{"formula": "NiSi", "sg": "Pnma", "case": "P migration by the interstitial mechanism, at rest P takes a site of Ni and pushes that atom out, in the fastest direction, along [010], under 1 bar each of PH3 and H2, as if the solution stayed dilute and no compound formed", "xc": "RPBE + harmonic transition-state theory on rescaled r2SCAN geometries and vibrations", "remark": "not checked against measurements; one saddle of the network is mostly a move of host atoms, with an assumed prefactor; reaching this path from the most stable site may cost more", "log10 P (permeability in atoms/m/s, T = 100 °C)": -32.6, "log10 P (permeability in atoms/m/s, T = 400 °C)": -8.0, "log10 P (permeability in atoms/m/s, T = 800 °C)": 3.7}
{"formula": "GaAs", "sg": "F-43m", "case": "ordered alloy with C on 1 of 8 Ga sites, neutral Ga7CAs8 cell of symmetry F-43m, in shear on (111) along [11-2], other stresses relaxed", "xc": "r2SCAN meta-GGA", "true (Cauchy) shear stress when sheared by 1.4% [GPa]": 0.49, "true (Cauchy) shear stress when sheared by 3.5% [GPa]": 1.19, "true (Cauchy) shear stress when sheared by 7% [GPa]": 2.24, "true (Cauchy) shear stress when sheared by 10.5% [GPa]": 3.12, "true (Cauchy) shear stress when sheared by 14% [GPa]": 3.85, "true (Cauchy) shear stress when sheared by 17.5% [GPa]": 4.45}